{"formula": "Te3Ti2", "sg": "No. 12", "case": "(010) face, film thickness 3.7 Å", "xc": "HSE12s", "theoretical smallest direct gap [eV]": 1.294}